Simulation summary

compound & space group & method & electron effective mass m* [mₑ] \\
\hline
GeAt2 & P63mc & rev-vdW-DF2 & 0.17 \\
As4Se2S3 & C2/c, No. 15 & r²SCAN+D3(BJ) & 0.54 \\